Cs2YAsSe in P-6m2, hexagonal, -1% biaxial strain in the (0001) plane by DFT (LDA) (remark: doubtful: the gap is so narrow that the bands may be crossed or inverted) -> calculated direct band gap 0.106 eV
WCrO6 in P4/mmm, tetragonal, -2% biaxial strain in the (001) plane by DFT (r2SCAN) (remark: doubtful) -> maximum spin magnetic moment on a single atom 0.452 μ_B, E_strained − E_unstrained 21.92 meV/atom